Simulation summary

TiO₂ (anatase, 8 f.u.) with La on 1 of the Ti sites and Cl on 1 of the O sites, lowest-energy configuration found, zero stress by r2SCAN+rVV10 (remark: this method missed its lab check; the anatase cell is partly reconstructed; these methods wrongly put other TiO2 phases below rutile) → energy difference ΔE relative to the rutile structure 93.9 meV per formula unit
V_O with 2 added F near the a-HfO₂/a-InGa₃Zn₂O₈ interface, 1.0 Å from interface 1 on the amorphous HfO₂ side by hybrid DFT (HSE06) (remark: one site in one model; this method missed its lab check) → (+2/0) charge transition level above the VBM of amorphous InGa₃Zn₂O₈ 1.04 eV
bond scission step C₂H₄* → CH₂CH* + H* on the Al/Sc-terminated (111) facet of Al₃Sc at an initial coverage of 13.8 N* per nm², in-plane cell area 1.16 nm² by r2SCAN+rVV10//rev-vdW-DF2 (remark: the same calculation in rev-vdW-DF2 missed its lab check on clean surfaces' barriers; the surface itself rearranges; the layer rearranges into a higher form than its reference, and a lower one may exist; the layer rearranges into a lower form than its reference; the layer has a lower arrangement that the search missed; the barrier may be too high, as the path starts above the reactants' lowest state; counts from the reactant's rearranged layer; the top may be too high, as its layer is in a higher form than the reactant's; the layer is metastable) → reverse barrier referenced to the products adsorbed separately 2.06 eV
AlN(0001), with NH2 on three in four of the top Al atoms and NH3 on the rest, dicarbonyl(methylcyclopentadienyl)(nitrosyl)molybdenum adsorbed, 1.00 nm² cell, gas at 10 Pa by transition-state theory on ωB97M-V//r2SCAN+rVV10 (remark: not checked against measurements; the polar slab has an unscreened field) → lg θeq for molecular adsorption at 250 °C, with no reactions considered -7.3
N_O in a-Ga₂O₃ by DD-PBE0 (remark: a learned potential made the glass; not checked against measurements, and a related check on crystals missed; a single hole may be bound too weakly) → spread (1σ) of the +1/0 defect transition level over sites 0.52 eV, spread (1σ) of the 0/-1 defect transition level over sites 0.20 eV, standard deviation of ε(+1/0) − E_VBM across sites 0.54 eV, standard deviation of ε(0/-1) − E_VBM across sites 0.22 eV
CH₂OH on the Ni/Si-terminated (111) surface of NiSi by rev-vdW-DF2 → d_min(C–Si), adsorbate C to surface Si 1.94 Å, d_min(O–Si), adsorbate O to surface Si 2.12 Å, C-H bond length of the adsorbed species 1.10 Å, C-O bond length of the adsorbed species 1.48 Å, O-H bond length of the adsorbed species 0.99 Å
cleavage of adsorbed SiN(C(CH₃)(NCH₃))(CH₃) into surface-bound N,N'-dimethylacetamidinate and Si* on the (101̄5) face of ruthenium, Me-amd: N,N'-dimethylacetamidinate by RPBE//rev-vdW-DF2 → Ea from the adsorbed reactant 0.62 eV
reaction Ir(Me-amd)* + H* → Ir* + HMe-amd* on Si-terminated IrSi(011) (axes b < a < c), HMe-amd: N,N'-dimethylacetamidine, Me-amd: N,N'-dimethylacetamidinate by harmonic transition-state theory on RPBE//rev-vdW-DF2 (remark: the saddle is only one stage's, and another may be higher; DFT didn't follow the whole path) → log10(k_rev/s⁻¹) at 300 °C, per site at unit coverages 7.3
clean Si0.5Ge0.5(001)-2×1, band of the Si-H stretch of SiH3 bonded to Si (one mode per cell) at the reacting site after the step SiH4(g) → SiH3* + H* (at the two atoms of one dimer (bare Si and bare Si)), in-plane cell area of 2.5 nm² by r2SCAN+rVV10 (remark: the product may have lower forms) → average length of the stretching bonds 1.486 Å, Cartesian interatomic force constant along the bond 16.6 eV/Å²
gas-phase dissociative electron attachment e⁻ + MeNHNH2 → N2H3 + CH3⁻, parent molecule: methylhydrazine by B2GP-PLYP-D3(BJ)//ωB97X-D3(BJ) (remark: not checked against measurements) → thermochemical onset at 0 K 2.70 eV
otherwise H-covered Si(001)-2×1, reaction SnH4(g) → SnH3* + H* (dissociative adsorption) at the two atoms of one dimer (bare Si and bare Si), 2.36 nm² cell by transition-state theory on RPBE//r2SCAN+rVV10 (remark: r2SCAN+rVV10 missed its lab check on barriers; a lower path may exist) → log₁₀ of the rate of crossing the barrier from the gas, per free site, in s⁻¹, at p = 1 Torr and T = 600 °C 2.2, log₁₀ of the rate of crossing the barrier from the gas, per free site, in s⁻¹, at p = 1 Torr and T = 800 °C 2.3, log₁₀ of the rate of crossing the barrier from the gas, per free site, in s⁻¹, at p = 1 Torr and T = 1000 °C 2.4
4H-silicon carbide, B interstitial, 4H polytype, charge 0, spin 1/2, about Cs symmetry, nucleus: C with 1 B at 1.39 Å and 2 Si at 1.77 Å, with the most spin by DD-PBE0 on HSE06 geometries (remark: this charge is never the stable one) → A_iso(¹³C) 54.7 MHz, dipolar ¹³C hyperfine coupling constant T (A∥ = a_iso + 2T) 42.3 MHz, net spin within the atom's Voronoi cell 0.434 electrons
amorphous indium gallium zinc oxide with an atomic ratio of In:Ga:Zn = 1:3:6, O atom (bonded to 3 Ga; 2.82 Å from the defect) at interstitial H (charge -1; as H on metal; nearest metals Ga at 1.6 Å, Ga at 2.3 Å, Zn at 2.6 Å, Zn at 3.1 Å and Zn at 3.3 Å) by LAK on r2SCAN geometries (remark: such values missed their lab check; a learned potential made the glass; usually not the lowest form at this charge) → oxygen-17 quadrupolar coupling C_Q 5.16 MHz
bilayer of a-Al₂O₃ on top of a-InGaZnO₄, Al atom (bonded to 4 O at 1.72 to 1.77 Å; 5.5 Å into the amorphous Al2O3 from the interface) in a stack by r2SCAN ΔSCF on HSE06 geometries (remark: atoms' shifts narrowly missed their lab check; one small model of the interface; the frozen core made Al's shifts 12% off in test molecules) → EB − ⟨EB⟩ for Al 2p (average taken inside the amorphous Al₂O₃) -0.41 eV
amorphous Si₃N₄ surface with 4.3 NH₂ nm⁻² and 4.3 NH nm⁻², full inhibitor layer of butylamine (bound by BuNH2 → C4H11N*), in-plane cell area 1.16 nm², areal density of 1.7 molecules/nm² by r2SCAN+rVV10 (remark: another form might fill its gaps; one patch of a glass that a learned potential made; sensitive to the site; the slab has a lower form) → highest occupied Kohn-Sham eigenvalue of the slab, measured from the vacuum level -3.78 eV, conduction band minimum of the slab relative to vacuum -0.53 eV
(Y, P):Hf₀.₅Zr₀.₅O₂, antipolar orthorhombic Pbca, Y/(all cations) = 9.38%, P/(all cations) = 9.38%, zero external stress, random alloy modelled by one Hf₁₃Zr₁₃Y₃P₃O₆₄ SQS by r2SCAN+rVV10 → effective coordination number of phosphorus 3.9, average bond length of P 1.558 Å, effective coordination number of oxygen 2.9, average bond length of O 2.022 Å